Simulation summary

Compound	Space group	observed	Method	Formation energy [eV per atom]
NdCuSi	P63/mmc	-	DFT (PBE)	-0.62
Bi2TlNa	P4/mmm	-	r2SCAN+rVV10	-0.19
lanthanum nitride (LaN)	Pmmn	LaN (Fm-3m): formation enthalpy = -71.5 kcal/mol (298 K)	r2SCAN+rVV10	-1.58
FeBaSi4O10	P2_12_12	-	r2SCAN+U	-3.00
Hg9Ce2Li3	P-4m2	-	DFT (PBE)	-0.32
GaHgNa2	F-43m	-	r2SCAN meta-GGA	-0.16
sodium orthosilicate (Na4SiO4)	C2/c	Na4SiO4 (P-1): formation enthalpy = -503.5 kcal/mol (298 K)	r2SCAN meta-GGA	-2.27
Sn2In3Ag4	P6_3/mmc	-	r2SCAN meta-GGA	0.03
KGeCl5	P4/m	-	r2SCAN+rVV10	-1.29
PaAgS3	Cmcm	-	r2SCAN meta-GGA	-1.29
bismuth chloride (BiCl3)	P2_1/c	BiCl3 (phase not stated): formation enthalpy = -379.1 kJ/mol (298 K)	r2SCAN+D4	-1.17
CdFe6Ge6	P6/mmm	-	r2SCAN meta-GGA	0.06